* β-silicon nitride (P6₃/m), Rh dopant on a Si site, charge 0, spin 1/2, about Cs symmetry, nucleus: Si with 4 N at 1.69 to 1.74 Å, 3.13 Å from the atom with the most spin, mean of 2 alike: PBEsol on HSE06 geometries (remark: the isotropic part lacks core polarization) ²⁹Si Fermi contact term -24.3 MHz, anisotropic ²⁹Si hyperfine constant b (A∥ = a + 2b) -1.62 MHz
* second intermediate in the aqueous cleavage of the Ge-N bond of GeF3-NH2 (a cluster model of the oxidised surface of a nitride of Ge) by H2O2 (keeping its O-O bond), 3 further explicit waters, etchant at 1 mol/L, associative path; at this point: adduct: ωB97M-V/SMD//B3LYP-D4 bond order (Wiberg) of the Ge–N linkage to the departing fragment 0.78, central Ge atomic charge (IAO) 1.81 e, IAO-derived partial atomic charge on the N being displaced -0.93 e, Wiberg index of the Ge–O bond just formed 0.67
* HfO2 (P42/nmc), cleavage on the (100) plane, tetragonal structure, cut between atomic planes 1.79 Å apart, with Hf and O outermost on both sides: PBEsol on rescaled r²SCAN geometries (remark: not checked against measurements; may depend on the slab's thickness) work of cleavage into two relaxed (1×1) surfaces 2.78 J/m2
* wurtzite GaN co-doped with Be (16.7% of cation sites) and Zr (16.7% of cation sites), fully relaxed, one Ga₃₂Be₈Zr₈N₄₈ SQS, uniform switching through the layered hexagonal (P6_3/mmc) structure: r²SCAN+rVV10 mean anion displacement between the two polarization states, relative to the cations 1.181 Å, effective charge per anion over the polarisation reversal path -2.95 e
* wurtzite ZnS with Mg on 50% of the cation sites, stress-free, one quasi-random Zn24Mg24S48 cell, uniform polarization reversal through the layered hexagonal structure: DFT (LDA) half of the polarisation reversal 2P_s along the c-axis 60.9 μC cm⁻²
* substitutional Sn on the Ga site near the a-SiO₂/a-InGaZnO₄ interface, model 2, at a depth of 3.5 Å in amorphous InGaZnO₄ from interface 1, 4-fold coordinated by O: HISS (remark: one site in one model; shallow levels aren't counted) equilibrium charge state over the entire bandgap of amorphous InGaZnO₄ 1 e
* perovskite BaTiO3 with 1 Mg for Ti and 1 W for Ti in 8 formula units, lowest arrangement found, stress-free, space group Cm: r²SCAN+rVV10 (remark: not checked against measurements) average bond length d_av of Mg 2.119 Å, shortest Mg–X bond (X = any bonded atom) 2.103 Å, effective coordination number (ECoN) of Mg 6, greatest distance of any Mg atom from its ideal site 0.03 Å, greatest distance of any O atom from its ideal site 0.15 Å
* amorphous In-Ga mixed oxide with a molar In-to-Ga ratio of 1:5, O atom (bonded to 3 Ga; 3.70 Å from the defect) at interstitial H (charge -1; as H on metal; nearest metals Ga at 1.5 Å, In at 2.2 Å, Ga at 2.7 Å, Ga at 3.1 Å and Ga at 3.2 Å): DFT-r2SCAN (remark: such values missed their lab check; a learned potential made the glass; usually not the lowest form at this charge) C_Q (e²qQ/h) of ¹⁷O 5.49 MHz, EFG tensor asymmetry 0.80
* surface reaction SiH₃Cl(a) → SiH₂Cl(a) + H(a) on the Si termination of TaSi₂(101̄2) in the presence of 11.8 preadsorbed Si atoms per nm², simulation cell of 1.53 nm² in the surface plane: optB88-vdW//rev-vdW-DF2 (remark: not checked against measurements) reaction energy for separately adsorbed reactants and products -1.05 eV
* bare Cu(100), ordered monolayer of the thiol C11H25NS (R-SH → RS* + ½ H2, R = 11-aminoundecyl): BEEF-vdW on rev-vdW-DF2 geometries (remark: not checked against measurements; without the metal adatoms that real thiolates bind; a small difference, which magnifies errors) grafting energy per additional molecule between grafting densities of 3.94 and 4.51 nm⁻² (negative = favourable) -2.5 eV, grafting energy per additional molecule between grafting densities of 4.51 and 5.26 nm⁻² (negative = favourable) -0.6 eV
* TiN (titanium nitride) (Fm3̄m), interstitial Sn diffusion: PBEsol on r²SCAN geometries (remark: not checked against measurements) 3D migration barrier 2.08 eV, highest saddle-point energy along the Sn diffusion path relative to bulk Sn 16.82 eV, relative energy of the true interstitial configuration, referenced to the most stable configuration with the atom on a host site 0.84 eV, interstitial migration energy E_m along a path that never takes a substitutional site 1.25 eV
* HfC (hafnium carbide) (Fm3̄m), Rh diffusing by the vacancy mechanism, replacing hafnium, with a hafnium-site vacancy as its partner: RPBE on r²SCAN geometries (remark: not checked against measurements) E_b(solute–vacancy), with E_b > 0 for attraction 1.35 eV